Calculations on Ba3Bi2(PO4)4 (C2/c) with r2SCAN yield an electron density-of-states effective mass of 7.0 m0, an effective density of states in the conduction band at 300 K of 4.6e+20 cm⁻³, an energy difference between the first and second conduction bands of 0.01 eV, an effective mass (holes) of 26 m0, a m_dh* of 18 m0 and a valence band effective density of states N_v at 300 K of 1.8e+21 cm⁻³. Calculations on Na2S (Pnma) with r2SCAN yield an electron density-of-states effective mass of 0.29 m0, an effective density of states in the conduction band at 300 K of 3.8e+18 cm⁻³, an energy difference between the first and second conduction bands of 1.72 eV, an effective mass (holes) of 1.7 m0, a m_dh* of 2.8 m0 and a valence band effective density of states N_v at 300 K of 1.2e+20 cm⁻³. Calculations on RbIn(PO4)(OH) (P4_32_12) with r2SCAN yield an electron density-of-states effective mass of 0.45 m0, an effective density of states in the conduction band at 300 K of 7.7e+18 cm⁻³, an energy difference between the first and second conduction bands of 1.27 eV, an effective mass (holes) of 26 m0, a m_dh* of 16 m0 and a valence band effective density of states N_v at 300 K of 1.6e+21 cm⁻³. Calculations on K3TlTh2S6 (C2/m) with r2SCAN+rVV10 yield an electron density-of-states effective mass of 1.8 m0, an effective density of states in the conduction band at 300 K of 6.1e+19 cm⁻³, an energy difference between the first and second conduction bands of 0.33 eV, an effective mass (holes) of 1.5 m0, a m_dh* of 1.7 m0 and a valence band effective density of states N_v at 300 K of 5.7e+19 cm⁻³. Calculations on BaAu2Se2 (I4_1/amd) with r2SCAN+rVV10 yield an electron density-of-states effective mass of 0.72 m0, an effective density of states in the conduction band at 300 K of 1.5e+19 cm⁻³, an energy difference between the first and second conduction bands of 0.00 eV, an effective mass (holes) of 0.70 m0, a m_dh* of 1.2 m0 and a valence band effective density of states N_v at 300 K of 3.5e+19 cm⁻³. With r2SCAN+U+rVV10, we obtain for C6H12N2NiO6 (P21) an electron density-of-states effective mass of 18 m0, an effective density of states in the conduction band at 300 K of 2e+21 cm⁻³, an energy distance to the next-lowest conduction band with the same spin orientation of 0.00 eV, an absolute energy difference between the majority- and minority-spin conduction band edges of 1.37 eV, an effective mass (holes) of 6.2 m0 and a m_dh* of 3.6 m0. Calculations on C4H12O10Sr (P-1) with r2SCAN+rVV10 yield an electron density-of-states effective mass of 4.9 m0, an effective density of states in the conduction band at 300 K of 2.7e+20 cm⁻³, an energy difference between the first and second conduction bands of 0.02 eV, an effective mass (holes) of 6.1 m0, a m_dh* of 7.3 m0 and a valence band effective density of states N_v at 300 K of 5e+20 cm⁻³. With r2SCAN+rVV10, we obtain for AsClF2 (Ama2) an electron density-of-states effective mass of 0.95 m0, an effective density of states in the conduction band at 300 K of 2.3e+19 cm⁻³, an energy difference between the first and second conduction bands of 0.28 eV, an effective mass (holes) of 3.3 m0, a m_dh* of 5.5 m0 and a valence band effective density of states N_v at 300 K of 3.2e+20 cm⁻³.